Simulation summary

When the (121) surface of MoWZr in #74 is calculated with r2SCAN meta-GGA, the work function is 3.87 eV.
We ran r2SCAN meta-GGA on the (001) surface of Re2SnTi3 in #123 and found that its work function is 4.42 eV.